Computed values

When the reaction HfCl4 → HfCl3* + Cl* at a full inhibitor layer of (dimethylamino)trimethylsilane (bound by SiMe3(NMe2) + H* → SiC3H9* + C2H7N; 2.8 per nm²) on hydroxylated wurtzite ZnO(0001), with 5.6 bridging OH per nm² (1.44 nm² cell) is calculated with r2SCAN+rVV10 (remark: the polar slab has an unscreened field), the transition-state Bader charge of the reacting Zn atom is 1.30 e, the transition-state Bader charge of the reacting O atom is -1.26 e, the transition-state Bader charge of the reacting Hf atom is 2.43 e and the transition-state Bader charge of the reacting Cl atom is -0.67 e.